[r2SCAN+rVV10] B3N2P (space group P3m1), Ge substituting for P (Ge_P), substituted fraction x = 1/4: electronic DOS in a window of about ±0.4 eV centered on the Fermi energy = 0.061 states/eV per atom
[r2SCAN+D3(BJ)] sudovikovite (platinum diselenide), P substituting for Se (P_Se), x_P = 5.56% (remark: doubtful: the average over energy may be far from the value at the Fermi level itself, and can even change the other way): electronic DOS in a window of about ±0.4 eV centered on the Fermi energy = 0.198 states/eV per atom
[PBE+D3] NaCl-type barium telluride, (110) surface plane, d_slab = 10.0 Å: calculated VBM–CBM gap = 1.63 eV
[DFT-LDA] Heusler TiFe2Sn, (110) surface plane, d_slab = 8.4 Å: electronic DOS in a window of about ±0.2 eV centered on the Fermi energy = 1.035 states/eV per atom, spin polarisation near the Fermi level = -47.26 %, maximum local spin moment = 0.969 μB
[DFT-LDA] romarchite (tin monoxide), 2D sheet, thickness of 3 layers: electron affinity (EA) = 4.07 eV [expt.: SnO (P4/nmm): electron affinity = 3.8 eV (printed film about 4 nm thick, UPS)]
[MACE-MPA-0 (machine-learned potential)] 4H-Ge (space group P63/mmc), (0001) surface, 13.2 Å film, hydrogen-capped: excess energy per unit surface area vs. the bulk and free H2 molecules = 0.295 J/m²
[DFT (PBE)] CsScBr2Cl (space group P4/mmm): E_f = -1.79 eV atom⁻¹
[DFT (PBE)] HfNbO4 (space group P-4m2), Si substituting for Hf (Si_Hf), substituted fraction x = 1/4: electronic DOS in a window of about ±0.4 eV centered on the Fermi energy = 0.412 states/eV per atom